Formula  Case  Functional  Remark  Transition level above valence band of In0.5Ga0.5As (0/-2) [eV]
a Ga dangling bond (backed by two As and one O) with added Cl near the interface of Al2O3 on cation-terminated In0.5Ga0.5As(001)  0.3 Å into the In0.5Ga0.5As from interface 2, the lower cation-terminated (001) face of In0.5Ga0.5As against Al2O3  TASK  one site in one model; one charge is only metastable; a lower structure may be missing; the passivant also bonds to other atoms; the same calculation in HSE06 missed its lab check  1.22